First-principles data

| Crystal | Symmetry | Case | Functional | Remark | Result |
|---|---|---|---|---|---|
| As3PTe6 | Cm | - | mBJ | - | theoretical band gap 0.44 eV |
| tetragonal Au$_{3}$Cd$_{2}$ | I4/mmm, No. 139 | lattice fixed to that of Au$_{3}$Ag$_{2}$ | GGA-PBEsol | without LO-TO splitting | highest zone-center phonon 163 cm⁻¹ |
| trigonal Fr$_{2}$CaZnI$_{6}$ | P$\bar{3}$m1, No. 164 | - | PET-MAD-S 1.6 (machine-learned potential) | - | elastic constant C44 3.70 GPa; Poisson's ratio (Hill average) 0.254 |
| tetragonal HfZrIn | P4/nmm, No. 129 | - | HSE06 | - | volume 23.2 Å³ per atom |